DFT results

According to r²SCAN, Sc_Si at the ESF on the (111) plane in SiC [F4̄3m, cubic] (charge state -1) (remark: not checked against measurements) has a dopant segregation energy at the site closest to the fault plane, taken from the side of the polar fault with the lower dopant energy, negative values meaning segregation is favored of -0.164 eV.
At the r2SCAN+rVV10 on rescaled rev-vdW-DF2 geometries level, Br in place of one Si atom in the top plane of the Co/Si-terminated CoSi(100) surface (Br relaxes off the site) (remark: the same calculation in rev-vdW-DF2 missed its lab check on pure metals; the slab may have a lower magnetic state) shows a solute segregation energy (zero at the corresponding site 4.4 Å deep, negative where this site is more stable) of -5.75 eV.
At the PBEsol on rescaled r2SCAN geometries (VASP) level, Sc_Si at the (0001) I3 (T2) stacking fault in Si [P6₃/mmc, hexagonal] (charge state -1) (remark: not checked against measurements; a lower structure may be missing) shows a segregation energy at the site closest to the fault plane (negative = bound) of 0.120 eV and a minimum segregation energy among sites near the fault, negative if attractive of -0.202 eV.
At the PBEsol on r2SCAN geometries level, magnesium replacing aluminum at the fault corresponding to the peak of the [001](110) GSFE curve of RuAl [Pm3̄m, cubic] (remark: not checked against measurements; the straight path's top, though a path that relaxes sideways is lower) shows a segregation energy at the site closest to the fault plane (negative = bound) of -0.165 eV and a minimum segregation energy among sites near the fault, negative if attractive of -0.169 eV.
According to PBEsol on rescaled r2SCAN geometries (VASP), substitutional O on the As site at the (111) intrinsic stacking fault in InAs [F4̄3m, cubic] (charge state +1) (remark: not checked against measurements; uncertain by about 0.005 eV from the potential step across the fault) has a dopant segregation energy at the site closest to the fault plane, taken from the side of the polar fault with the lower dopant energy, negative values meaning segregation is favored of -0.005 eV and a minimum segregation energy over sites near the planar fault, for the side of the polar fault on which the defect has the lower energy, negative if bound to the fault of -0.018 eV.
According to r²SCAN, In on Zn's site at the coherent twin boundary on (111) in ZnSe [F-43m] (a rotation twin, charge +1) (remark: not checked against measurements) has a dopant segregation energy at the site closest to the fault plane, taken from the side of the polar fault with the lower dopant energy, negative values meaning segregation is favored of -0.007 eV and a minimum segregation energy over sites near the planar fault, for the side of the polar fault on which the defect has the lower energy, negative if bound to the fault of -0.008 eV.
At the RPBE on r2SCAN geometries level, In substituting for Nb at the (112) coherent twin boundary in Nb [Im3̄m, cubic] (laterally displaced from the ideal structure) (remark: not checked against measurements; the reference site may not be converged) shows a segregation energy at the site closest to the fault plane (negative = bound) of -0.050 eV.
According to r²SCAN, Zn on Mo's site at the top of the slip by 1/2[1-11] on (110) in Mo [Im-3m] (remark: not checked against measurements) has a segregation energy at the site closest to the fault plane (negative = bound) of -0.602 eV and a Δγ per 1% of sites (dilute random solution estimate) of -25.4 mJ/m².